r2SCAN meta-GGA predicts that AlGa3Pd4 (space group Im-3m) (remark: doubtful) has an energy of mixing from PdAl and PdGa in the Pm-3m structure of 7.763 meV/atom.